First-principles data

compound; space group; functional; formation energy [eV per atom]
monoclinic ZrAlLaO5; C2/c, monoclinic; r²SCAN; -3.60
VGe; Pm-3m; r²SCAN; -0.14
rhombohedral Ba7B38O6; R-3, rhombohedral; r²SCAN; -0.89
orthorhombic TiPdO4; Pmn21, orthorhombic; r2SCANh; -1.86
Cr3ZnB; P-4m2; r²SCAN; -0.14
monoclinic Sc4Si3; C2/c, monoclinic; r²SCAN; -0.80
ZnBe4Te5; P21; r2SCAN+rVV10; -0.47
rhombohedral Mo3PN4; R3m, rhombohedral; r2SCAN+rVV10; -0.57